Simulation summary

niobium selenide NbSe3 (P2_1/m) by r2SCAN+rVV10 -> 4d orbital population per Nb atom (occupied states) 4.0, 4p orbital population per Se atom (occupied states) 4.2, centre of gravity of the occupied Se 4p states with respect to the Fermi energy -3.94 eV
intermetallic PdAg6Au5 (Immm) by r2SCAN -> 4d orbital population per Pd atom (occupied states) 9.5, centre of gravity of the occupied Pd 4d states with respect to the Fermi energy -2.18 eV, 4d orbital population per Ag atom (occupied states) 9.9, centre of gravity of the occupied Ag 4d states with respect to the Fermi energy -4.57 eV, 5d orbital population per Au atom (occupied states) 9.8, centre of gravity of the occupied Au 5d states with respect to the Fermi energy -4.30 eV
strontium magnesium rhenium nitride Sr2MgReN4 (P2_1/m) by r2SCAN -> 5d orbital population per Re atom (occupied states) 4.5, centre of gravity of the occupied Re 5d states with respect to the Fermi energy -6.55 eV, 2p orbital population per N atom (occupied states) 4.5, centre of gravity of the occupied N 2p states with respect to the Fermi energy -4.97 eV
intermetallic V2Fe4Al3 (P-3m1) by r2SCAN -> 3d orbital population per V atom (occupied states) 3.9, centre of gravity of the occupied V 3d states with respect to the Fermi energy -2.10 eV, 3d orbital population per Fe atom (occupied states) 6.9, centre of gravity of the occupied Fe 3d states with respect to the Fermi energy -2.25 eV, 3p orbital population per Al atom (occupied states) 2.6, centre of gravity of the occupied Al 3p states with respect to the Fermi energy -3.77 eV
intermetallic MgPtAu4 (C2/c) by r2SCAN -> 5d orbital population per Pt atom (occupied states) 9.3, centre of gravity of the occupied Pt 5d states with respect to the Fermi energy -2.64 eV, 5d orbital population per Au atom (occupied states) 9.8, centre of gravity of the occupied Au 5d states with respect to the Fermi energy -4.60 eV
lanthanum manganese oxide La4Mn6O19 (I23) by r2SCAN+U -> 2p orbital population per O atom (occupied states) 4.8, centre of gravity of the occupied O 2p states with respect to the Fermi energy -2.44 eV
cesium chromium titanium oxide CsCr2TiO8 (C2/m) by r2SCAN+U -> 5p orbital population per Cs atom (occupied states) 6.0, centre of gravity of the occupied Cs 5p states with respect to the Fermi energy -7.86 eV, 3d orbital population per Cr atom (occupied states) 3.9, centre of gravity of the occupied Cr 3d states with respect to the Fermi energy -5.73 eV, 3d orbital population per Ti atom (occupied states) 1.9, centre of gravity of the occupied Ti 3d states with respect to the Fermi energy -5.16 eV
TeSO4 (Cc) by r2SCAN -> 2p orbital population per O atom (occupied states) 4.8, normalized first moment of the occupied O 2p projected density of states about the VBM -3.68 eV